Calculations on Sc₂HfTaCN₃ [P4mm] (spin-orbit: if heavy) with the Boltzmann equation for a metal (on r²SCAN's electron-phonon coupling, with PBEsol's spin-orbit correction) yield a phonon-limited electrical resistivity at 300 K (r2SCAN, including any spin-orbit correction) of 24.79 μΩ·cm, a smallest principal value of the phonon-limited resistivity tensor at 300 K of 17.65 μΩ·cm, an electrical resistivity anisotropy ratio (max/min) of 7.36, an electron λ_mfp (300 K, r2SCAN, any SOC correction applied) of 6.9 nm, an electron Drude lifetime τ_D at T = 300 K from r2SCAN, with spin–orbit correction if any of 7.8 fs and a 300 K resistivity of 8-nm-wide square nanowires from r2SCAN, corrected for spin-orbit interaction where applicable of 28.8 μΩ·cm.
With phonons alone in r²SCAN, at 300 K, we obtain for CrAlB [Cmcm] (spin-orbit: if heavy) a phonon-limited electrical resistivity at 300 K (r2SCAN, including any spin-orbit correction) of 29.50 μΩ·cm and an electron λ_mfp (300 K, r2SCAN, any SOC correction applied) of 12.6 nm.
With phonons alone in r²SCAN, at 300 K, we obtain for Ti2ZnAl3 [Cmmm] (spin-orbit: if heavy) a phonon-limited electrical resistivity at 300 K (r2SCAN, including any spin-orbit correction) of 14.68 μΩ·cm and an electron λ_mfp (300 K, r2SCAN, any SOC correction applied) of 10.4 nm.
With phonons alone in r²SCAN, at 300 K, we obtain for Zr₂BN [Cmcm] (spin-orbit: if heavy) a phonon-limited electrical resistivity at 300 K (r2SCAN, including any spin-orbit correction) of 31.73 μΩ·cm and an electron λ_mfp (300 K, r2SCAN, any SOC correction applied) of 7.0 nm.